Within DD-PBE0 on HSE06 geometries, S on P's site next to S on P's site in zinc-blende GaP (F-43m) (charge +1, spin 1/2, about C2v symmetry, nucleus: P with 4 Ga at 2.35 to 2.39 Å, 2.39 Å from the atom with the most spin, mean of 2 alike) (remark: this charge is never the stable one; the isotropic part lacks core polarization) is found to have an isotropic ³¹P hyperfine coupling constant of 124 MHz and an axial hyperfine parameter b of phosphorus-31 (with A∥ = a + 2b) of 17.7 MHz.